compound & case & method & remark & result \\
\hline
AlN(0001), with OH on three in four of the top Al atoms and H2O on the rest & band of the Al-O stretch of OH2 bonded to Al (mixed with the motion of the slab's own bonds; 2 modes per cell), 1.0 nm² cell & rev-vdW-DF2 & not checked against measurements; the slab has an unscreened polarization field & surface-normal component of the infrared intensity per cell 3.3 km/mol \\
Ga-Zn-O in the amorphous phase (Ga:Zn at. ratio 5:1) & Ga atom (bonded to 5 O at 1.84 to 2.14 Å), defect-free, quenched sample 1 & HSE06 on r²SCAN geometries & such values missed their lab check; a learned potential made the glass; the sign means little, as η is near 1 & ⁷¹Ga quadrupolar coupling constant C_Q 15.5 MHz \\
amorphous SiO$_2$ surface with an OH density of 4.1 nm⁻² & reaction O-H* + Mo(PhEt)2 → O-Mo(PhEt)(PhEt·H)* (Mo(PhEt)2 = bis(ethylbenzene)molybdenum) at a full inhibitor layer of (dimethylamino)trimethylsilane (bound by SiMe3(NMe2) + H* → SiC3H9* + C2H7N; 2.8 per nm²), less one molecule per cell,, 1.45 nm² cell & rev-vdW-DF2//r²SCAN+rVV10 & not checked against measurements; a spectator ligand has slipped on or left its metal; from a constrained structure, not a true saddle; one patch of a glass that a learned potential made; the slab has a lower form & transition-state energy relative to the separated reactants 1.74 eV; activation energy E$_a$ referenced to the adsorbed state 2.51 eV; TS energy on the inhibited surface relative to that on the uninhibited surface, each at its best site 1.78 eV \\
O-covered W(110) (3.5 O atoms per nm² on the terrace) & etch step *WO2 + *O → WO3(g) (the W is an adatom, and takes O from the terrace), 1.13 nm² cell & RPBE//r²SCAN+rVV10 & not checked against measurements & ΔE to the separated products 4.85 eV; energy of reaction to the adsorbed products, desorption energy not included 0.62 eV; energy to desorb the gaseous product 4.22 eV \\
In-Ga-O in the amorphous phase (In:Ga at. ratio 3:1) & In atom (bonded to 5 O at 2.08 to 2.20 Å), defect-free, quenched sample 3 & r²SCAN with semicore states & such values missed their lab check, which had only other elements; a learned potential made the glass & ¹¹⁵In quadrupolar coupling constant C_Q -192 MHz \\
the reaction Zn(C2H5)Cl* → ZnCl* + C2H5* on Rh(111) & - & harmonic transition-state theory on RPBE//rev-vdW-DF2 & only an estimate, as no saddle converged; a reactant or product has no intact minimum & log10 of the site-normalized backward rate constant in s⁻¹ at unit coverages, 300 °C 4.6 \\
tin-doped silicon (Fd-3m) with a substitutional dopant concentration of 9.2×10²⁰ cm⁻³ (1.85 at.%) & periodic array of neutral dopants, at the undoped r2SCAN lattice, no spin-orbit coupling & r2SCAN & not checked against measurements & conduction band velocity normalized to the undoped band's at the level one electron per dopant would reach (corrected for the dopant array's band folding) 1; conduction-band spectral weight after unfolding, at the energy one electron per impurity atom would reach 99 %; Sn-projected weight of the conduction band at the E$_F$ expected for one electron per dopant 2.1 %; fraction of the conduction band on the replaced host atom prior to doping, at the filling level for one electron per dopant 1.9 % \\
gas-phase ion-pair formation e⁻ + InMe3(CO) → InMe3⁻ + CO⁺ + e⁻ & - & CCSD(T)//ωB97X-D3(BJ) & not checked against measurements & minimum energy thermochemically required for the reaction at 0 K 13.90 eV \\
gas-phase ligand-exchange reaction Rh(CH$_2$CHCH$_2$)$_3$ + SiH$_2$Cl$_2$ → Rh(CH$_2$CHCH$_2$)$_2$Cl + SiH$_2$ClCH$_2$CHCH$_2$ & - & transition-state theory with Eckart tunneling on ωB97M-V//ωB97X-D3(BJ) & not checked against measurements; part of the path wasn't followed, so the barrier may be higher & log10 of the reaction efficiency k/k$_{coll}$ at 100 °C in the high-pressure limit -15.8; log10 of the reaction efficiency k/k$_{coll}$ at 200 °C in the high-pressure limit -13.8; log10 of the reaction efficiency k/k$_{coll}$ at 300 °C in the high-pressure limit -12.5; log10 of the reaction efficiency k/k$_{coll}$ at 400 °C in the high-pressure limit -11.5 \\
oxygen vacancy in amorphous Ga–Zn–O (Ga:Zn = 2:1) & 168-atom sample no. 2 & DD-PBE0 + transition-state theory with r²SCAN prefactors & a learned potential made the glass; not checked against measurements & trap-limited defect diffusivity at 100 °C as log10(D in cm²/s), E$_F$ at the CBM, trapping in charge state 0 -45.3; trap-limited defect diffusivity at 200 °C as log10(D in cm²/s), E$_F$ at the CBM, trapping in charge state 0 -35.7; trap-limited defect diffusivity at 300 °C as log10(D in cm²/s), E$_F$ at the CBM, trapping in charge state 0 -29.4; trap-limited defect diffusivity at 400 °C as log10(D in cm²/s), E$_F$ at the CBM, trapping in charge state 0 -25.0 \\
the reaction Ta(CH2)(CH3)2Cl2* → Ta(CH3)2Cl2* + CH2* on Al-terminated Al3Ta(110) & - & r²SCAN+rVV10//rev-vdW-DF2 & the same calculation in rev-vdW-DF2 missed its lab check & activation barrier relative to the adsorbed reactant 0.50 eV \\
reaction Ni(tmeda)Cl2* + Si* → Ni(tmeda)Cl* + SiCl* on Si-terminated NiSi2(111) & tmeda: tetramethylethylenediamine & r²SCAN+rVV10//rev-vdW-DF2 & the same calculation in rev-vdW-DF2 missed its lab check; further bonds break past the saddle & E$_{TS}$ − E$_{IS}$, with the reactants adsorbed separately as the initial state 0.69 eV \\